Task: estimate the harmonic transition-state theory on r2SCAN+rVV10//rev-vdW-DF2 result for the elementary step HCOOH* → COOH* + H* on F-covered Mo(110) with 7.1 preadsorbed F atoms per nm² (A = 1.12 nm²) (remark: the same calculation in rev-vdW-DF2 missed its lab check on clean surfaces' barriers; the barrier may be too high, as the path starts above the reactants' lowest state; the layer rearranges into a higher form than its reference, and a lower one may exist; any barrier to entering the layer is left out).
Answer: log10 of the reaction probability per collision from the gas (300 °C, if the layer doesn't block it) 0.0

Q: What does harmonic transition-state theory on RPBE//rev-vdW-DF2 give for the reaction MoH2Cp2* → MoHCp2* + H* on Si-terminated tetragonal MoSi2(112) precovered with 15.7 Si per nm² (A = 1.65 nm²) (remark: the barrier may be far too high, as the path may not begin at the reactant's lowest pose; the search may have missed a lower arrangement of the layer; the layer is metastable; may be too fast, as any rise to the separated fragments isn't counted)?
A: The log10 of the reaction probability per collision from the gas (300 °C) is -11.3.

Q: What does harmonic transition-state theory on RPBE//rev-vdW-DF2 give for the reaction AlH2(acac)* → AlH2* + acac* on Al-terminated θ-CuAl2(001) (acac: acetylacetonate) (remark: DFT didn't follow the whole path)?
A: The log10 of the reaction probability per collision from the gas (300 °C) is -7.6.

Q: What does harmonic transition-state theory on r2SCAN+rVV10//rev-vdW-DF2 give for the reaction Rh(acac)(cod)* → Rh(cod)* + acac* on Rh(111) precovered with 10.2 H per nm² (1.57 nm² cell, acac: acetylacetonate, cod: 1,5-cyclooctadiene) (remark: the same calculation in rev-vdW-DF2 missed its lab check on clean surfaces' barriers; any barrier to entering the layer is left out; DFT didn't follow the whole path; the slab's lower magnetic state isn't used; may be too fast, as any rise to the separated fragments isn't counted)?
A: The log10 of the reaction probability per collision from the gas (300 °C, if the layer doesn't block it) is 0.0.